Formula & Symmetry & Functional & Result \\
\hline
cubic AcMgNi4 & F-43m, no. 216 & r2SCAN & largest atomic moment 0.25 μB; magnetisation 0.10 T; size of the spin polarisation at Fermi level 64 %; lead of parallel spins over the best other order 6 meV per magnetic atom \\
GdSCl & Pmmn, #59 & r²SCAN+rVV10 & largest atomic moment 6.95 μB; magnetisation 0.00 T; lead of parallel spins over the best other order -4 meV per magnetic atom \\